At the rev-vdW-DF2 level, Al(CH3) adsorbed on Ir(111) (1.03 nm² of surface per periodic cell) (remark: not checked against measurements) shows an integral formation energy per adsorbate at 9.7 nm⁻², Al(s)/CH4(g)/H2(g) references of -1.27 eV.

At the r2SCAN+rVV10 level, the etch step (*O)2Si(CH3)2 + HF(g) + H2O(g) → (*O)SiF(CH3)2 + *OH + H2O(g) (HF breaking the Si-O back bond, with H2O as the proton's relay) on a-SiO2 (4.1 Si-CH3/nm²) (at the silicon atom that originally has 1.64 and 1.65 Å Si-O bonds and 1.84 and 1.85 Å Si-C bonds, losing the 1.65 Å bond, 1.45 nm² per cell) (remark: may include the release of crowding strain; one patch of a glass that a learned potential made; one site of one small amorphous model) shows a ΔZPE of reaction (isolated reactants to isolated products) of 0.05 eV.

At the HSE06 (partly with r2SCAN force constants) + T-matrix and Boltzmann transport level, a Zr(C) center in 3C-SiC (F-43m, no. 216) (q = +2, Zr relaxed off-site to a vacancy–interstitial-like geometry, no electron–phonon scattering, defect density 1e20 cm⁻³) (remark: the same calculation in r2SCAN missed its lab check on dopants that give free carriers; the defect's scattering is probably a little low; from a small supercell, whose images affect the defect strongly) shows an average phonon-defect scattering rate at 2 THz due to force-constant changes only of 0.56 ns⁻¹, an average phonon-defect scattering rate at 3 THz due to force-constant changes only of 3.4 ns⁻¹, an average phonon-defect scattering rate at 4 THz due to force-constant changes only of 16 ns⁻¹, an average phonon-defect scattering rate at 6 THz due to force-constant changes only of 290 ns⁻¹, an average phonon-defect scattering rate at 8 THz due to force-constant changes only of 220 ns⁻¹ and an average phonon-defect scattering rate at 12 THz due to force-constant changes only of 200 ns⁻¹.

According to transition-state theory on ωB97M-V//r2SCAN+rVV10, the reaction C4H11OSi* + H* → C4H12OSi at a full inhibitor layer of butylsilane (bound by SiH3(nBu) + H* → SiC4H11* + H2; 2.7 per nm²) on a-Al2O3 with a surface OH coverage of 7.2 per nm² (cell footprint 1.11 nm²) (remark: r2SCAN+rVV10 missed its lab check on layers' densities and losses; one patch of a glass that a learned potential made; the reference surface relaxed to a lower form; the slab has a lower form) has an Ea(forward, 250 °C) in the Arrhenius rate law of 0.46 eV, a log10 of the forward rate constant in s⁻¹ at 250 °C of 8.6, a log10(k_rev/s⁻¹) at 250 °C of 11.3, an Arrhenius activation energy for desorption of the gaseous product at 250 °C of 1.38 eV and a common logarithm of k_des in s⁻¹ for the volatile product at 250 °C of 5.5.